We ran RPBE//rev-vdW-DF2 on the surface reaction cyclo[CH$_{2}$CH$_{2}$CHCHCH](ads) → CpH(ads) + H(ads) on Ir(100) and found that its reaction barrier measured from the adsorbed reactant is 0.20 eV.
We ran optB88-vdW//rev-vdW-DF2 on the loss of one H atom from adsorbed CHCHCCH(O)CH$_{2}$CH$_{2}$CCH to the Rh(100) surface, leaving CHCHCCH(O)CH$_{2}$CH$_{2}$CC* and H* (remark: the same calculation in rev-vdW-DF2 missed its lab check) and found that its reaction barrier measured from the adsorbed reactant is 0.79 eV.
We ran r2SCAN+rVV10//rev-vdW-DF2 on the reaction CNH* → CN* + H* on Al-terminated D023-ZrAl3(110) (remark: the same calculation in rev-vdW-DF2 missed its lab check) and found that its reaction barrier measured from the adsorbed reactant is 1.06 eV.
When the dissociation of adsorbed WCl$_{6}$ into adsorbed WCl$_{5}$ and Cl on W-covered, Si-terminated tetragonal WSi$_{2}$(112) (18.5 W nm⁻²) (1.24 nm² cell) is calculated with rev-vdW-DF2 (remark: this method missed its lab check on clean surfaces' barriers; an adsorbed state may be short-lived; it may split as it lands; the layer is metastable; only an estimate, as no saddle converged), the reaction barrier measured from the adsorbed reactant is 0.03 eV and the reverse barrier height, E$_{b}$,rev, from products at infinite separation on the surface is 4.83 eV.